{"compound": "ordered Mg0.25Cd0.75S0.25Se0.75", "space_group": "R3m", "method": "DFT (r2SCAN)", "mean atomic volume [Å³ per atom]": 27}
{"compound": "Heusler Pd2MnGe", "method": "r2SCAN+rVV10", "mean atomic volume [Å³ per atom]": 15}